DFT results

beta-Ga<sub>2</sub>O<sub>3</sub>, fluorine dopant on an oxygen site neighboring an indium dopant on a gallium site, charge +1, on the Ga site with 6 O at 1.94 to 2.07 Å and the O site with 3 Ga at 1.84 to 1.94 Å, atom: F with 2 Ga at 1.93 to 2.19 Å and 1 In at 2.23 Å, part of the defect | r2SCAN ΔSCF (remark: such values missed their lab check, which had only other elements) | core-level F 1s binding-energy shift (relative to F on O's site at charge +1) 0.11 eV | initial-state part of the F 1s shift (relative to F on O's site at charge +1) 0.11 eV | final-state (screening) part of the F 1s shift (relative to F on O's site at charge +1) 0.00 eV
substitutional beryllium on an hafnium site in a-Hf<sub>41</sub>Si<sub>11</sub>N<sub>48</sub>, arithmetic mean over sites | r2SCAN (remark: not checked against measurements; a learned potential made the glass; some hops don't start from their lowest state; only 2 sites gave a value; sites were chosen for an easy hop of the host's atom) | barrier to hop into a neighbouring Hf vacancy 0.76 eV
the aqueous cleavage of the Ge-O bond of Ge(OH)3-OSiH3 (a cluster model of SiGe's oxide) by HF, 6 further explicit waters, etchant at 1 mol/L, associative path | ωB97M-V/SMD//B3LYP-D4 (remark: this method missed its lab check) | Gibbs energy of the product complex relative to the separated reactants (25 °C) 23.4 kJ/mol
the reaction Ru(cymene)(tmm)* → Ru(cyclo[C(C(CH3)2)CHCHC(CH3)CHCH])(tmm)* + H* on Ru(0001) precovered with 5.0 O per nm², 1.59 nm² cell, cymene: p-cymene, tmm: trimethylenemethane | harmonic transition-state theory on optB88-vdW//rev-vdW-DF2 (remark: the same calculation in rev-vdW-DF2 missed its lab check on clean surfaces' barriers; any barrier to entering the layer is left out; may be too fast, as any rise to the separated fragments isn't counted) | log10 of the reaction probability per collision from the gas (300 °C, if the layer doesn't block it) 0.0